DFT results

Q: What does r2SCAN+rVV10 give for ZnInGaOx glass (Zn:In:Ga = 50:32:18) (remark: a learned potential made the glass)?
A: The density ρ is 5.999 g/cm3, the Young's modulus (Y) is 96.8 GPa, the ⟨CN_cation⟩ is 4.66, the average bond length d_avg is 2.029 Å and the formation energy per atom (E_form) is -1.71 eV atom⁻¹.

Task: estimate the r2SCAN+rVV10 result for aluminum barium magnesium silicon oxynitride glass (Al0.46Ba0.2Mg0.19Si0.15O1.073N0.204) (remark: a learned potential made the glass).
Answer: density ρ 3.688 g/cm3, Young's modulus (Y) 102 GPa, ⟨CN_cation⟩ 4.88, average bond length d_avg 2.150 Å and formation energy per atom (E_form) -2.83 eV atom⁻¹

Task: estimate the r2SCAN+rVV10 result for Al0.37Hf0.35Zr0.28O1.81 glass (remark: a learned potential made the glass).
Answer: density ρ 6.320 g/cm3, Young's modulus (Y) 143 GPa, ⟨CN_cation⟩ 5.75, average bond length d_avg 2.025 Å and formation energy per atom (E_form) -3.52 eV atom⁻¹

Q: What does r2SCAN+rVV10 give for amorphous Si63Na23P8Ba6 oxide (remark: a learned potential made the glass)?
A: The density ρ is 2.546 g/cm3, the Young's modulus (Y) is 47.7 GPa, the ⟨CN_cation⟩ is 4.37, the average bond length d_avg is 1.932 Å and the formation energy per atom (E_form) is -2.83 eV atom⁻¹.

Q: What does r2SCAN+rVV10 give for InZnSnOx glass (In:Zn:Sn = 45:36:19) (remark: a learned potential made the glass)?
A: The density ρ is 6.506 g/cm3, the Young's modulus (Y) is 111 GPa, the ⟨CN_cation⟩ is 5.23, the average bond length d_avg is 2.095 Å and the formation energy per atom (E_form) is -1.72 eV atom⁻¹.

Q: What does r2SCAN+rVV10 give for Te-Ge-In glass (20 at.% Ge and 20 at.% In, balance Te) (remark: a learned potential made the glass)?
A: The density ρ is 5.650 g/cm3, the Young's modulus (Y) is 26.2 GPa, the CN_avg is 3.07, the average bond length d_avg is 2.796 Å and the formation energy per atom (E_form) is -0.136 eV atom⁻¹.

Q: What does r2SCAN+rVV10 give for Al0.55Hf0.26Ti0.19O1.72 glass (remark: a learned potential made the glass)?
A: The density ρ is 5.273 g/cm3, the Young's modulus (Y) is 143 GPa, the ⟨CN_cation⟩ is 5.31, the average bond length d_avg is 1.935 Å and the formation energy per atom (E_form) is -3.36 eV atom⁻¹.

Task: estimate the r2SCAN+rVV10 result for Ga0.7Si0.3O1.65 glass (remark: a learned potential made the glass).
Answer: density ρ 4.101 g/cm3, Young's modulus (Y) 82.9 GPa, ⟨CN_cation⟩ 4.42, average bond length d_avg 1.821 Å and formation energy per atom (E_form) -2.28 eV atom⁻¹

Task: estimate the a learned potential result for As0.46Te0.42Sb0.12 glass.
Answer: density ρ 5.433 g/cm3, number density of atoms 31.87 atoms/nm³ and ⟨CN⟩ 2.789

Task: estimate the r2SCAN+rVV10 result for amorphous As30Ge11Te43S16 (remark: a learned potential made the glass).
Answer: density ρ 4.806 g/cm3, Young's modulus (Y) 18.9 GPa, CN_avg 2.55, average bond length d_avg 2.542 Å and formation energy per atom (E_form) 0.0206 eV atom⁻¹

Q: What does r2SCAN+rVV10 give for Hf0.66Al0.18Y0.16O1.83 glass (remark: a learned potential made the glass)?
A: The density ρ is 8.035 g/cm3, the Young's modulus (Y) is 148 GPa, the ⟨CN_cation⟩ is 6.21, the average bond length d_avg is 2.107 Å and the formation energy per atom (E_form) is -3.69 eV atom⁻¹.

Q: What does r2SCAN+rVV10 give for ZnSnInOx glass (Zn:Sn:In = 43:37:20) (remark: a learned potential made the glass)?
A: The density ρ is 6.395 g/cm3, the Young's modulus (Y) is 113 GPa, the ⟨CN_cation⟩ is 5.24, the average bond length d_avg is 2.064 Å and the formation energy per atom (E_form) is -1.71 eV atom⁻¹.

Task: estimate the r2SCAN+rVV10 result for Ta0.82Al0.18Ox glass (remark: a learned potential made the glass).
Answer: density ρ 7.015 g/cm3, Young's modulus (Y) 92.2 GPa, ⟨CN_cation⟩ 5.42, average bond length d_avg 1.934 Å and formation energy per atom (E_form) -3.04 eV atom⁻¹

Task: estimate the r2SCAN+rVV10 result for Al0.48Si0.36Hf0.16O1.76 glass (remark: a learned potential made the glass).
Answer: density ρ 3.962 g/cm3, Young's modulus (Y) 111 GPa, ⟨CN_cation⟩ 4.59, average bond length d_avg 1.811 Å and formation energy per atom (E_form) -3.18 eV atom⁻¹

Task: estimate the r2SCAN+rVV10 result for non-crystalline Si-Sr-La-O-N (cation ratio Si:Sr:La = 71:19:10, N/(N+O) = 0.63) (remark: a learned potential made the glass).
Answer: density ρ 3.697 g/cm3, Young's modulus (Y) 128 GPa, ⟨CN_cation⟩ 4.80, average bond length d_avg 2.100 Å and formation energy per atom (E_form) -1.92 eV atom⁻¹

Task: estimate the a learned potential result for amorphous Al53Si40La7 oxide.
Answer: density ρ 2.884 g/cm3, number density of atoms 75.06 atoms/nm³ and ⟨CN_cation⟩ 4.393

Q: What does a learned potential give for Se0.55Ge0.31Sb0.14 glass?
A: The density ρ is 4.751 g/cm3, the number density of atoms is 34.47 atoms/nm³ and the ⟨CN⟩ is 2.86.

Task: estimate the r2SCAN+rVV10 result for Si0.34Zr0.34Ti0.32Ox glass (remark: a learned potential made the glass).
Answer: density ρ 3.777 g/cm3, Young's modulus (Y) 88.9 GPa, ⟨CN_cation⟩ 5.14, average bond length d_avg 1.919 Å and formation energy per atom (E_form) -3.27 eV atom⁻¹

Task: estimate the r2SCAN+rVV10 result for amorphous Hf57La37Zr6 oxide (remark: a learned potential made the glass).
Answer: density ρ 7.865 g/cm3, Young's modulus (Y) 116 GPa, ⟨CN_cation⟩ 6.55, average bond length d_avg 2.263 Å and formation energy per atom (E_form) -3.76 eV atom⁻¹

Q: What does r2SCAN+rVV10 give for silicon boron oxynitride glass (Si0.73B0.27O0.369N0.997) (remark: a learned potential made the glass)?
A: The density ρ is 2.708 g/cm3, the Young's modulus (Y) is 189 GPa, the ⟨CN_cation⟩ is 3.74, the average bond length d_avg is 1.657 Å and the formation energy per atom (E_form) is -1.45 eV atom⁻¹.

Q: What does r2SCAN+rVV10 give for indium tin oxide glass (Sn/(In+Sn) = 0.22) (remark: a learned potential made the glass)?
A: The density ρ is 6.722 g/cm3, the Young's modulus (Y) is 103 GPa, the ⟨CN_cation⟩ is 5.62, the average bond length d_avg is 2.132 Å and the formation energy per atom (E_form) is -1.76 eV atom⁻¹.

Q: What does r2SCAN+rVV10 give for amorphous Al69Si31 oxynitride with 21% N (remark: a learned potential made the glass)?
A: The density ρ is 2.992 g/cm3, the Young's modulus (Y) is 153 GPa, the ⟨CN_cation⟩ is 4.32, the average bond length d_avg is 1.787 Å and the formation energy per atom (E_form) is -2.68 eV atom⁻¹.

Task: estimate the a learned potential result for amorphous Ge32Se42.2Te25.8.
Answer: density ρ 4.562 g/cm3, number density of atoms 30.69 atoms/nm³ and ⟨CN⟩ 2.672

Task: estimate the r2SCAN+rVV10 result for Si0.76Sr0.14Al0.05B0.05Ox glass (remark: a learned potential made the glass).
Answer: density ρ 2.648 g/cm3, Young's modulus (Y) 59.5 GPa, ⟨CN_cation⟩ 4.28, average bond length d_avg 1.826 Å and formation energy per atom (E_form) -3.01 eV atom⁻¹

Task: estimate the r2SCAN+rVV10 result for Hf0.56Sc0.44O1.78 glass (remark: a learned potential made the glass).
Answer: density ρ 7.282 g/cm3, Young's modulus (Y) 150 GPa, ⟨CN_cation⟩ 6.23, average bond length d_avg 2.110 Å and formation energy per atom (E_form) -3.77 eV atom⁻¹

Q: What does r2SCAN+rVV10 give for Sb0.39Se0.38As0.23 glass (remark: a learned potential made the glass)?
A: The density ρ is 5.335 g/cm3, the Young's modulus (Y) is 23.3 GPa, the CN_avg is 2.74, the average bond length d_avg is 2.649 Å and the formation energy per atom (E_form) is -0.0563 eV atom⁻¹.

Q: What does DFT-r2SCAN give for glassy Co0.5Ni0.21Ta0.18Y0.11 (remark: a learned potential made the glass)?
A: The density ρ is 10.02 g/cm3, the CN_avg is 12.0, the average bond length d_avg is 2.683 Å and the formation energy per atom (E_form) is -0.0105 eV atom⁻¹.

Q: What does r2SCAN+rVV10 give for Hf0.85Mg0.1La0.05Ox glass (remark: a learned potential made the glass)?
A: The density ρ is 8.960 g/cm3, the Young's modulus (Y) is 139 GPa, the ⟨CN_cation⟩ is 6.36, the average bond length d_avg is 2.125 Å and the formation energy per atom (E_form) is -3.68 eV atom⁻¹.

Q: What does DFT-r2SCAN give for amorphous Fe60P22B18 (remark: a learned potential made the glass)?
A: The density ρ is 6.514 g/cm3, the CN_avg is 10.8, the average bond length d_avg is 2.425 Å and the formation energy per atom (E_form) is -0.0823 eV atom⁻¹.

Q: What does r2SCAN+rVV10 give for Hf0.54Ge0.21Nb0.16Si0.09O2.08 glass (remark: a learned potential made the glass)?
A: The density ρ is 6.585 g/cm3, the Young's modulus (Y) is 96.4 GPa, the ⟨CN_cation⟩ is 5.48, the average bond length d_avg is 1.995 Å and the formation energy per atom (E_form) is -3.06 eV atom⁻¹.

Q: What does r2SCAN+rVV10 give for In0.74Hf0.21Sn0.05O1.63 glass (remark: a learned potential made the glass)?
A: The density ρ is 7.385 g/cm3, the Young's modulus (Y) is 112 GPa, the ⟨CN_cation⟩ is 5.76, the average bond length d_avg is 2.141 Å and the formation energy per atom (E_form) is -2.22 eV atom⁻¹.

Q: What does r2SCAN+rVV10 give for Te0.63Ga0.18Ge0.14As0.05 glass (remark: a learned potential made the glass)?
A: The density ρ is 5.401 g/cm3, the Young's modulus (Y) is 23.8 GPa, the CN_avg is 2.89, the average bond length d_avg is 2.669 Å and the formation energy per atom (E_form) is -0.0943 eV atom⁻¹.